Calculated properties

When the reactant complex of the gas-phase protolysis MoHCp2I + HI → MoCp2I2 + H2 (calculated as a singlet) is calculated with ωB97X-D3(BJ), the Mo-H distance (bond that the reaction breaks) is 1.67 Å, the Mo-H Mayer bond order (bond that the reaction breaks) is 0.79, the H-I distance (bond that the reaction breaks) is 1.63 Å, the H-I Mayer bond order (bond that the reaction breaks) is 0.89, the Mo-I distance (bond that the reaction forms) is 4.41 Å and the Mo-I Mayer bond order (bond that the reaction forms) is 0.04.